Computed values

AgLiO4Sb2 [Pm] was studied in vdW-DF2, where its average volume per atom equals 17.6 Å³/atom. Within HSE06+D3, S4TeZr [C2/m] is found to have an average volume per atom of 24.2 Å³/atom. RuTi3 [Fm-3m] was studied in BEEF-vdW, where its average volume per atom equals 15.8 Å³/atom. AuZn5 [P21/m] was studied in r2SCAN, where its average volume per atom equals 14.9 Å³/atom.